Simulation summary

At the DFT-PBEsol level, Si<sub>4</sub>Ge<sub>3</sub>C (space group P3m1) shows a volume of 19 Å³ per atom.
At the PET-OMat-S (machine-learned potential) level, Ba4Se3S (space group Pm-3m) shows an energy of formation of -2.0 eV per atom.
According to DFT (LDA), a (11-20) slab of LiBSe<sub>2</sub> (space group P3m1) (8.8 Å film) has a surface energy of -0.2 J/m².
At the DFT (r2SCAN) level, a (111) slab of fluorite-type cobalt disilicide (space group Fm-3m) (15.3 Å film) shows a surface energy of 1.7 J/m².
At the PET-OMat-S (machine-learned potential) level, InGaBP<sub>3</sub> (space group P3m1) (remark: without LO-TO splitting) shows a top optical phonon of 710 cm⁻¹.
At the PBEsol+D3 level, SiSeS (space group I2<sub>1</sub>2<sub>1</sub>2<sub>1</sub>) (remark: doubtful: it relaxed to a cell whose proportions differ from the given one's by over 8%) shows a volume of 23 Å³ per atom.
According to MS2, a neutral Y vacancy defect in YScInN<sub>3</sub> (space group P3m1) (24-atom cell, from the pure elements) (remark: doubtful: it includes the strain energy of another functional's geometry) has a defect formation energy of 8.5 eV.
According to PBE+D3, an atomically thin sheet of BiSbTe<sub>3</sub> (space group R3m) (3 layers) (remark: doubtful) has an electron affinity of 4.5 eV.
According to MACE-MPA-0 (machine-learned potential), a (11-20) slab of ZrTi<sub>2</sub>NbN<sub>4</sub> (space group R3m) (7.7 Å film) has a surface energy of 2.2 J/m².
According to LDA (VWN), T2-V<sub>5</sub>B<sub>2</sub>Si has a density of states within about 0.4 eV of the Fermi level of 0.492 states/eV per atom.
At the r2SCAN+rVV10 level, In substituting for Sn in Ba2SnTiO6 (space group Fm-3m) (1 in 4) (remark: doubtful: it includes the strain energy of another functional's geometry) shows a substitution energy of 2.3 eV.
According to r2SCAN+rVV10, a (11-20) slab of gallium(III) sulfide (space group R-3) (9.3 Å film) (remark: doubtful: the cells may differ in a second way, such as a distortion that only some of them made, so their differences needn't come from the stated change) has a surface energy of 0.2 J/m².
According to PBE+D3(BJ), a S substitutional on I (site 4 of 4) in bismuth monoiodide (space group P-1) (1 in 16) has a lattice constant a of 4.367 Å, a lattice constant b of 7.382 Å, a lattice constant c of 19.85 Å, a mean distance from the doped site to its 2 nearest neighbours of 2.635 Å and a change in volume per atom of -2.432 %.
According to PBE+D3, a sheet of Sb2STe2 (space group R3m) (1 layer) (remark: doubtful: it includes the strain energy of another functional's geometry) has an energy of formation of -0.1 eV per atom.
At the r2SCAN+rVV10 level, a (11-20) slab of vanadium monoselenide (space group P6<sub>3</sub>/mmc) (5.5 Å film) (remark: not the ground state) shows a net moment of 0.3 μB per atom.
According to SevenNet-0 (machine-learned potential), N substituting for O (4-fold site) in M'-YTaO4 (space group P2/c) (1 in 16) has a substitution energy of 4.9 eV.